Computed values

At the r2SCAN level, the recoil ejection of Cl from the surface of Cl-modified Al(110) (2.2 Cl nm⁻² added to the bare surface) (kick along the outward normal to the Cl atom, which has 1 Cl-Al bond to the surface and is outermost, 0.90 nm² cell at 0 K) shows a pre-recoil Cl–Al bond distance between the kicked species and the surface of 2.14 Å, an atoms-in-molecules (AIM) charge on the kicked Cl before the impulse of -0.82 e and a pre-recoil average Bader net charge of the aluminum atoms bonded to it of 0.74 e.